Calculated properties

At the PBEsol on HSE06 geometries level, a vacancy of Si next to interstitial O in β-Si3N4 in P63/m (charge -3, spin 1/2, about Cs symmetry, nucleus: N with 2 Si at 1.61 to 1.62 Å, 2.71 Å from the atom with the most spin, mean of 2 alike) shows an isotropic hyperfine parameter A_iso of ¹⁴N of 2.88 MHz, an axial part b of the ¹⁴N hyperfine interaction (A∥ = a_iso + 2b) of 1.59 MHz, a C_Q(¹⁴N) of 0.86 MHz and a N↑ − N↓ in the atom's Voronoi cell of 0.030 electrons.